- (010) Pb3S2Se surface (C2/c), 6.3 Å film: LDA computed band gap 0.00 eV
- LaScP2 (R-3m): LDA (remark: doubtful: it includes the strain energy of another functional's geometry) energy of formation -1.53 eV/atom
- (100) FrK2NbO4 surface (I-42m), 16.2 Å film: PBEsol (remark: doubtful: the cell isn't fully relaxed) computed band gap 3.08 eV
- CsCl-type CaHg (Pm-3m): WC density of states within about 0.2 eV of the Fermi level 0.607 states/eV per atom, mean Fermi velocity 7.500 10⁵ m/s